When interstitial H near the interface of amorphous HfO2 on amorphous In3GaZn2O8 (3.6 Å into the amorphous In3GaZn2O8 from interface 2, bonded to 1 O at charge +1, bonded to 1 Ga + 1 In at charge -1) is calculated with HSE06 hybrid DFT (remark: one site in one model; one charge is only metastable; its depth differs with its charge; this method missed its lab check), the +1/-1 trap level above the valence band edge of amorphous In3GaZn2O8 is 3.34 eV, the energy from the +1/-1 transition level up to the amorphous In3GaZn2O8 CBM is -1.08 eV, the +1/-1 trap level above the valence band edge of amorphous HfO2 is 3.45 eV and the energy from the +1/-1 transition level up to the amorphous HfO2 CBM is 2.11 eV.